formula, space group, system, theory, "r2SCAN electron-phonon resistivity at room temperature, SOC-corrected where applicable [micro-ohm cm]", "phonon-limited resistivity at room temperature along the most conductive direction (r2SCAN, with any spin-orbit correction) [micro-ohm cm]", maximum-to-minimum directional resistivity ratio from r2SCAN with any spin-orbit coupling correction, "electron λ_mfp (300 K, r2SCAN, any SOC correction applied) [nm]", electron mean free time in the Drude model at room temperature [fs], "line resistivity at 8 nm linewidth and 300 K (square cross-section, r2SCAN with any spin-orbit coupling correction) [micro-ohm cm]"
D023 HfAl3, I4/mmm, spin-orbit: if heavy, "the Boltzmann equation for a metal (on r²SCAN's electron-phonon coupling, with PBEsol's spin-orbit correction)", 11.58, 9.66, 1.99, 16.7, 20.0, 28.1